Calculated properties

## MgGeP2 in I-42d, +2% biaxial strain in the (100) plane
HSE06 results
lowest optical-branch frequency at the BZ center (negative for an imaginary mode): 115.6 cm⁻¹

## ordered GeS₀.₂Se₀.₈ in No. 12
PBEsol results
lowest optical-branch frequency at the BZ center (negative for an imaginary mode): -80.18 cm⁻¹